With rev-vdW-DF2, we obtain for the reaction Mo(CH2CHCHCH2)3* → Mo(CH2CHCHCH2)2* + CH2CHCHCH2* on Mo(110) precovered with 11.4 H per nm² (1.75 nm² cell) (remark: the barrier may be far too high, as the path may not begin at the reactant's lowest pose) a Mo-C distance in the transition state (breaking bond) of 3.04 Å, a magnitude of the transition state's imaginary frequency (rigid slab) of 251 cm-1, a net Bader charge on the adsorbate in the transition state of -2.36 e and a zero-point correction to the forward barrier of -0.12 eV.